Calculated properties

Q: What does hybrid DFT (HSE06) give for N on O's site near the interface of Al2O3 on Al0.25Ga0.75N(0001) (1.7 Å into the amorphous Al2O3 from interface 2, the N face, (000-1), of Al0.25Ga0.75N against Al2O3, at a site bonded to 3 Al) (remark: one site in one model; one charge is only metastable; the glass itself may hold the carrier; a lower electronic state wasn't relaxed; includes a wider rearrangement of the stack; not converged with the cell's size; this method missed its lab check; includes rebonding)?
A: The Franck–Condon (vertical) charge transition level, +3 → +2, above the Al₀.₂₅Ga₀.₇₅N valence band edge is 1.96 eV, the ionic relaxation energy in charge state +2 after a vertical transition from charge state +3 is 1.98 eV and the mass-weighted atomic displacement on charge capture or emission, ΔQ (+3/+2) is 6.8 amu^½ Å.